Computed values

HfZrO$_4$ (Pc), substitutional Fe impurity at the Hf site, polar orthorhombic phase, Hf and Zr in alternate (001) planes, charge +2, spin 2, about C1 symmetry, nucleus: O with 1 Fe at 1.79 Å, 1 Zr at 2.53 Å and 1 Hf at 2.78 Å, 1.79 Å from the atom with the most spin
functional: HSE06
remark: a lower, rearranged state exists; the ground state is unsure; the sign means little, as η is near 1
¹⁷O quadrupolar coupling constant C$_Q$: 8.06 MHz
quadrupole asymmetry parameter: 0.95

the reaction Al(Me-amd)Cl* → AlCl* + Me-amd* on Al/Ni-terminated NiAl(110), Me-amd: N,N'-dimethylacetamidinate
functional: optB88-vdW//rev-vdW-DF2
remark: the same calculation in rev-vdW-DF2 missed its lab check; no saddle was found on the path
energy of the highest point on the proposed path relative to the adsorbed reactant: 0.56 eV